ωB97M-V//ωB97X-D3(BJ) predicts that the gas-phase dissociation SeH(tBu)⁻ (in loosely held pieces) → Se(tBu)⁻ + H (remark: not checked against measurements; the ion is at best metastable) has a dissociation energy D_0 of 1.19 eV.

ωB97M-V//ωB97X-D3(BJ) predicts that the gas-phase dissociation Mo(NCMe)⁺ (rearranged) → Mo⁺ + MeCN (NCMe: acetonitrile) (remark: not checked against measurements) has a dissociation energy D_0 of 2.09 eV.

ωB97M-V//ωB97X-D3(BJ) predicts that the gas-phase dissociation Si(CH2tBu)Cl3⁻ → SiCl3⁻ + CH2tBu (remark: not checked against measurements) has a dissociation energy D_0 of 1.19 eV.

ωB97M-V//ωB97X-D3(BJ) predicts that the gas-phase dissociation SiMe3(NCO)⁺ → SiMe2(NCO)⁺ + CH3 (remark: not checked against measurements) has a dissociation energy D_0 of 0.76 eV.